First-principles data

Within r2SCAN, LuNiZn₄ [#216] (lattice parameters set to LuRuZn₄ values) is found to have a mean distance to the nearest neighbour of 2.641 Å and a mean distance from the Ni site to its 16 nearest neighbours of 2.974 Å.
Within r2SCAN, Nb₆MnMg [#200] (lattice parameters set to Nb₆MnAl values) is found to have a mean distance to the nearest neighbour of 2.563 Å and a mean distance from the Mg site to its 12 nearest neighbours of 2.884 Å.
Within PBEsol, TiFe₂CoNi [#99] (lattice parameters set to MnFe₂CoNi values) is found to have a mean distance to the nearest neighbour of 2.395 Å and a mean distance from the Ti site to its 12 nearest neighbours of 2.647 Å.
AuCuIn₂O₂Se₂ [#115] (lattice parameters set to AuCuBi₂O₂Se₂ values) was studied in r2SCAN, where its mean distance to the nearest neighbour equals 2.442 Å and its mean distance from the In site to its 4 nearest neighbours equals 2.208 Å.
Within r2SCAN, Zr2MoGe2 [P4/mbm] (on the lattice of Zr2MoSi2) is found to have a mean distance to the nearest neighbour of 2.583 Å and a mean distance from the Ge site to its 9 nearest neighbours of 2.698 Å.
Within r2SCAN, thallium lead iodide [#63] (under biaxial strain of +3.6% in the (001) plane, other dimensions fixed) is found to have a mean distance to the nearest neighbour of 3.325 Å, a shortest distance from Pb to its first shell of neighbours of 3.259 Å and a longest distance from Pb to its first shell of neighbours of 3.299 Å.
FePt₅ [#12] (under biaxial strain of +2% in the (100) plane, other dimensions fixed) was studied in PBEsol, where its mean distance to the nearest neighbour equals 2.721 Å, its shortest distance from Fe to its first shell of neighbours equals 2.702 Å and its longest distance from Fe to its first shell of neighbours equals 2.794 Å.
ordered Cd₀.₂₅Hg₀.₇₅S [#160] (+2.4% strain along [11̄00], no Poisson relaxation) was studied in r2SCAN, where its mean distance to the nearest neighbour equals 2.582 Å, its shortest distance from Hg to its first shell of neighbours equals 2.586 Å and its longest distance from Hg to its first shell of neighbours equals 2.595 Å.
ordered Mg₀.₄Zn₀.₆O [#44] (under biaxial strain of -4.5% in the (001) plane, other dimensions fixed) was studied in r2SCAN, where its mean distance to the nearest neighbour equals 1.905 Å, its shortest distance from Mg to its first shell of neighbours equals 1.897 Å and its longest distance from Mg to its first shell of neighbours equals 1.902 Å.
Zn₃Hg₃S₄Te₂ [#156] (lattice parameters set to Cd₃Hg₃S₄Te₂ values) was studied in r2SCAN, where its mean distance to the nearest neighbour equals 2.583 Å and its mean distance from the Zn site to its 4 nearest neighbours equals 2.595 Å.
SrMnCl₄ [#10] (magnetic ordering: UUD) was studied in rev-vdW-DF2, where its mean distance to the nearest neighbour equals 2.611 Å.
SrPtSn3 [I4mm] (on the lattice of SrPtGe3) was studied in r2SCAN, where its mean distance to the nearest neighbour equals 2.627 Å and its mean distance from the Sn site to its first shell of neighbours equals 2.647 Å.
tetragonal InTe [I4/mcm] (+2.4% uniaxial strain along [001], other dimensions held) was studied in r2SCAN, where its mean distance to the nearest neighbour equals 3.048 Å, its shortest distance from Te to its first shell of neighbours equals 2.843 Å and its longest distance from Te to its first shell of neighbours equals 2.843 Å.
AuRhSe₂ [#194] (+4.5% shear, axes [0001] and [112̄0]) was studied in HSE06, where its mean distance to the nearest neighbour equals 2.435 Å, its shortest distance from Au to its first shell of neighbours equals 2.423 Å and its longest distance from Au to its first shell of neighbours equals 2.423 Å.
Within r2SCAN, kotulskite (palladium monotelluride) [#194] (+1.5% shear, axes [11̄00] and [0001]) is found to have a mean distance to the nearest neighbour of 2.793 Å, a shortest distance from Te to its first shell of neighbours of 2.791 Å and a longest distance from Te to its first shell of neighbours of 2.828 Å.
SnPb₃ [#59] (lattice parameters set to GePb₃ values) was studied in r2SCAN, where its mean distance to the nearest neighbour equals 2.846 Å and its mean distance from the Sn site to its 4 nearest neighbours equals 2.849 Å.
Ge2N2O [Cmc21] (+1.12% shear strain between [100] and [010]) was studied in HSE06, where its mean distance to the nearest neighbour equals 1.778 Å, its shortest distance from N to its first shell of neighbours equals 1.817 Å and its longest distance from N to its first shell of neighbours equals 1.829 Å.
YCo₂B₂ [#70] (lattice parameters set to YIr₂B₂ values) was studied in r2SCAN, where its mean distance to the nearest neighbour equals 2.274 Å and its mean distance from the Co site to its 4 nearest neighbours equals 2.099 Å.
Within r2SCAN, Sr2ScTaO6 [P4/mmm] (+1.5% uniaxial strain along [001], other dimensions held) is found to have a mean distance to the nearest neighbour of 2.144 Å, a shortest distance from Ta to its first shell of neighbours of 1.958 Å and a longest distance from Ta to its first shell of neighbours of 2.023 Å.
Within r2SCAN, Mo2Ru7Co3 [Pm] (+6.75% shear strain between [100] and [010]) is found to have a mean distance to the nearest neighbour of 2.557 Å, a shortest distance from Mo to its first shell of neighbours of 2.576 Å and a longest distance from Mo to its first shell of neighbours of 2.775 Å.
Ni₂MoS₂Se₄ [#156] (lattice parameters set to V₂MoS₂Se₄ values) was studied in r2SCAN+rVV10, where its mean distance to the nearest neighbour equals 2.394 Å and its mean distance from the Ni site to its 6 nearest neighbours equals 2.380 Å.
silver thiophosphate [#31] (+4.5% shear, axes [001] and [010]) was studied in HSE06, where its mean distance to the nearest neighbour equals 2.235 Å, its shortest distance from P to its first shell of neighbours equals 2.039 Å and its longest distance from P to its first shell of neighbours equals 2.057 Å.
Within HSE06, Y₃LuSc₂O₉ [#156] (lattice parameters set to La₃LuSc₂O₉ values) is found to have a mean distance to the nearest neighbour of 2.265 Å and a mean distance from the Y site to its 7 nearest neighbours of 2.430 Å.
Ti₆RuRh [#139] (lattice parameters set to Zr₆RuRh values) was studied in r2SCAN, where its mean distance to the nearest neighbour equals 2.900 Å and its mean distance from the Ti site to its first shell of neighbours equals 3.158 Å.